First-principles data

At the r²SCAN+U level, ilmenite nickel(II) titanate in R3̄ shows a density of 4.98 g/cm³. Experimentally, it has a density of 5 g/cm³ (hexagonal, 298 K). At the r²SCAN, of the electrons alone, at long wavelengths level, tetragonal TaHgCsTe₄ in I4̄ shows a refractive index of 2.520 and a birefringence of 0.257. According to r²SCAN, La2ZnO4 in P-3m1 has a formation energy of -3.0 eV/atom. According to G₀W₀@r²SCAN (with r²SCAN's spin-orbit coupling added), triclinic Al₂BaTeI₆ in P1 has a calculated least direct gap by G0W0 with spin-orbit coupling of 4.99 eV and a calculated excess of the least direct gap over the band gap by G0W0 with spin-orbit coupling of 0.17 eV. At the r²SCAN level, Y4S5 in I4/m shows a volume of 23 Å³/atom. At the r²SCAN level, tetragonal strontium molybdate (SrMoO₄) in I4₁/amd shows a magnetic moment of 0.0 μB/atom. At the GGA-PBEsol level, orthorhombic AlSc₂Si₃ in Amm2 shows a magnetic moment of 0.0 μB/atom. At the r²SCAN+rVV10 level, monoclinic ordered Li₂Ge₂Te₁.₅Se₁.₅ in Cm (remark: without LO-TO splitting) shows a highest zone-center phonon of 390 cm-1.